{"compound": "monoclinic gallium sesquioxide", "system": "vacancy–fluorine complex (VGa–FO), 4 O around the Ga site (mean 1.84 Å) and 3 Ga around the O site (mean 1.91 Å), M = 1 μ_B for charge -1, 0 μ_B for charge -2, charge -2 in its metastable form", "method": "HSE", "remark": "the host also self-traps holes; such barriers missed their lab check, and real ones can be far lower", "Marcus barrier for hole capture in charge state -2 [eV]": 0.18}
{"compound": "gallium mononitride", "space_group": "F-43m, #216", "system": "brittle cleavage parallel to the (110) crystallographic plane, cleavage across an interplanar gap of 1.59 Å, exposing Ga and N atoms on each side", "method": "r²SCAN", "remark": "on a k-mesh that may miss the band edges", "calculated band gap at a rigid opening of 0.15 Å [eV]": 2.05, "calculated band gap at a rigid opening of 0.3 Å [eV]": 1.97, "calculated band gap at a rigid opening of 0.45 Å [eV]": 1.88, "calculated band gap at a rigid opening of 0.52 Å [eV]": 1.83, "calculated band gap at a rigid opening of 0.6 Å [eV]": 1.78, "calculated band gap at a rigid opening of 0.8 Å [eV]": 1.67}
{"compound": "quartz (silicon(IV) oxide)", "space_group": "P3_221, #154", "system": "potassium–magnesium complex (K_i–Mg_Si), charge 0, spin 1/2, about C1 symmetry, nucleus: Si with 4 O at 1.59 to 1.66 Å, 3.65 Å from the atom with the most spin", "method": "PBEsol on HSE06 geometries", "remark": "HSE06, which gave the structure, may spread the hole too far; the isotropic part lacks core polarization", "Fermi-contact hyperfine coupling a for silicon-29 [MHz]": 6.32, "²⁹Si anisotropic hyperfine parameter b (with A∥ = a + 2b) [MHz]": -1.89}
{"compound": "Si(100)-(2×1), with one F on each dimer atom", "system": "one impact of a neutral 25 eV Cl atom, incident along the normal, aimed at a point 0.1 Å from the highest Si atom, on a line that passes 0.59 Å from F 1.5 Å above the top and 0.10 Å from Si at the top, slab at 0 K", "method": "PBEsol on r2SCAN geometries", "remark": "not checked against measurements; one trajectory, not a mean", "energy of the relaxed slab containing the Cl, plus the ejecta at rest, minus that of the untouched slab and the free projectile [eV]": 1.04}
{"compound": "LiF surface with (100) orientation", "system": "ligand transfer F* + Si(CH3)4 → CH3* + SiF(CH3)3, which hands CH3 to a top Li atom (originally bonded to 5 F), lateral cell area of 1.18 nm²", "method": "r2SCAN+rVV10", "ZPE(TS) − ZPE(adsorbed state) [eV]": -0.09, "ΔZPE of the transition state relative to the separated reactants [eV]": -0.08, "zero-point energy contribution to the adsorption energy prior to reaction [eV]": 0.01, "ΔZPE of reaction (separated reactants → separated products) [eV]": -0.05}
{"compound": "Ni interstitial in a-GeO2", "system": "charge +2, Fermi level at the gap centre, ⟨lowest-energy site⟩ averaged over the simulation cells", "method": "PBEsol on r2SCAN geometries", "remark": "not checked against measurements; a learned potential made the glass", "dissolution energy relative to bulk Ni [eV]": 1.25, "solution energy referenced to the isolated Ni atom [eV]": -4.21}
{"compound": "amorphous ternary oxide containing indium and zinc in a mole ratio of 1 to 1", "system": "Zn atom (neighbours O at 1.92, 1.96 and 1.97 Å; H at 1.64 Å; nearest metal Zn at 2.71 Å; 1.64 Å from the defect) at interstitial H (charge -1; as H on metal; nearest metals Zn at 1.6 Å, In at 1.9 Å, Zn at 2.2 Å, In at 3.2 Å and In at 3.2 Å)", "method": "r²SCAN", "remark": "such values missed their lab check; a learned potential made the glass; usually not the lowest form at this charge", "QCC C_Q for Zn-67 [MHz]": -10.0, "EFG tensor asymmetry": 0.76}
{"compound": "hydroxylated monoclinic HfO2(-111), with 2.3 terminal OH and 2.3 bridging OH per nm²", "system": "O atom (bonded to C and Ti; one of 2 alike) of intact adsorbed Ti(OiPr)4, coverage 0.57 per nm²", "method": "r2SCAN on r2SCAN+rVV10 geometries", "initial-state Bader charge of O (no core hole) [e]": -1.14, "q_Bader(O) with the core hole (hole charge included) [e]": -0.70, "Bader electron gain ΔN of the adsorbate in response to core ionization (overestimates the transferred charge)": 0.20}
{"compound": "amorphous InGaZnO_x (In/Ga/Zn molar ratio 2/3/1)", "system": "O atom (bonded to 2 In and 2 Ga at 1.88 to 2.61 Å), defect-free, melt-quenched sample 7", "method": "LAK on r2SCAN geometries", "remark": "such values missed their lab check; a learned potential made the glass", "NQCC C_Q for ¹⁷O [MHz]": 4.29}
{"compound": "sapphire (aluminum(III) oxide)", "system": "osmium atom occupying an aluminum lattice site (OsAl), charge 0, spin 1/2, about C3 symmetry, nucleus: Al with 6 O at 1.84 to 2.03 Å, 2.69 Å from the atom with the most spin", "method": "HSE", "remark": "the isotropic part lacks core polarization", "principal ²⁷Al hyperfine coupling of smallest magnitude [MHz]": -0.42, "intermediate-magnitude principal value of the ²⁷Al hyperfine tensor [MHz]": -2.71, "largest-magnitude principal value of the ²⁷Al hyperfine tensor [MHz]": -2.71}
{"compound": "reaction Rh(hfac)(CO)2* → Rh(hfac)(CO)* + CO* on Rh(111) precovered with 7.6 O per nm²", "system": "1.57 nm² cell, hfac: hexafluoroacetylacetonate", "method": "r2SCAN+rVV10//rev-vdW-DF2", "remark": "the same calculation in rev-vdW-DF2 missed its lab check on clean surfaces' barriers; the layer rearranges into a higher form than its reference, and a lower one may exist; the layer has a lower arrangement that the search missed; the search may have missed a lower arrangement of the layer; the slab's lower magnetic state isn't used", "barrier height from the adsorbed reactant to the transition state [eV]": 0.47}
{"compound": "aluminium nitride", "system": "vacancy–calcium complex (VN–CaAl), charge +1, spin 1/2, about Cs symmetry, nucleus: Ca with 4 N at 2.19 to 2.87 Å, part of the defect, 3.11 Å from the atom with the most spin", "method": "HSE", "remark": "the isotropic part lacks core polarization", "⁴³Ca principal hyperfine constant A_1 (smallest in magnitude) [MHz]": -46.4, "intermediate-magnitude principal value of the ⁴³Ca hyperfine tensor [MHz]": -46.8, "largest-magnitude principal value of the ⁴³Ca hyperfine tensor [MHz]": -67.2}
{"compound": "amorphous InGaZnO_x (In/Ga/Zn molar ratio 10/1/1)", "system": "O atom (bonded to 4 In at 2.10 to 2.32 Å), defect-free, melt-quenched sample 6", "method": "LAK on r2SCAN geometries", "remark": "such values missed their lab check; a learned potential made the glass", "NQCC C_Q for ¹⁷O [MHz]": -2.11}
{"compound": "*W(CH3)Br4 + *H → *WBr4 + *CH4 on W(110)", "method": "harmonic transition-state theory on r2SCAN+rVV10//rev-vdW-DF2", "remark": "the same calculation in rev-vdW-DF2 missed its lab check on barriers; the barrier may be far too high, as the path may not begin at the reactant's lowest pose; the path's real top is probably higher; only an estimate, as no saddle converged", "log10 of the forward rate constant in site⁻¹ s⁻¹ at 200 °C and unit coverages": 4.8, "log10 of the forward rate constant in site⁻¹ s⁻¹ at 300 °C and unit coverages": 6.4, "log10 of the forward rate constant in site⁻¹ s⁻¹ at 400 °C and unit coverages": 7.4, "lg(k_rev/s⁻¹) at 300 °C, site-normalised, unit coverages": 4.4}
{"compound": "the reaction CCHCHCHCO* → CCHCHCHC* + O* on Pt(111)", "method": "harmonic transition-state theory on RPBE//rev-vdW-DF2", "log10(k_1/s⁻¹), forward step, T = 200 °C": -10.7, "log10(k_1/s⁻¹), forward step, T = 300 °C": -6.5, "log10(k_1/s⁻¹), forward step, T = 400 °C": -3.6, "lg(k_rev/s⁻¹) at 300 °C, site-normalised, unit coverages": -0.8}
{"compound": "Fe-substituted AlN in the rocksalt structure (Fe cation-site fraction 16.7%)", "system": "0 GPa, Al40Fe8N48 quasirandom supercell, single configuration", "method": "r²SCAN", "remark": "the same calculation in r2SCAN+rVV10 missed its lab check; an electronic state is unsure; a structure wasn't relaxed in its final electronic state; a structure has almost no gap, so the k-mesh may be too coarse", "total energy relative to the wurtzite structure [meV per formula unit]": 336.4}